{"compound": "Mg3Pt2Al", "space_group": "Fd-3m", "system": "r2SCAN-optimized geometry", "method": "r2SCAN + spin-orbit coupling", "G/A (ballistic) across (001) [×10¹⁵ S/m²]": 0.372, "G/A (ballistic) across (110) [×10¹⁵ S/m²]": 0.390, "G/A (ballistic) across (111) [×10¹⁵ S/m²]": 0.381}
{"compound": "Zr2CuSi4", "space_group": "Cmcm", "system": "r²SCAN meta-GGA geometry, axes labelled b, a, c from longest to shortest", "method": "LAK", "G/A (ballistic) across (001) [×10¹⁵ S/m²]": 0.357, "G/A (ballistic) across (100) [×10¹⁵ S/m²]": 0.403, "G/A (ballistic) across (010) [×10¹⁵ S/m²]": 0.171, "G/A (ballistic) across (110) [×10¹⁵ S/m²]": 0.402, "G/A (ballistic) across (101) [×10¹⁵ S/m²]": 0.339, "G/A (ballistic) across (011) [×10¹⁵ S/m²]": 0.357}